First-principles data

Task: estimate the r2SCAN+rVV10 result for the Co interstitial (Co_i) in stibnite (Sb2S3).
Answer: cobalt Bader net charge at a total defect charge of +2 0.92 e, cobalt Bader net charge at a total defect charge of +1 0.59 e, cobalt Bader net charge at a total defect charge of -3 0.02 e and cobalt Bader net charge at a total defect charge of -5 0.03 e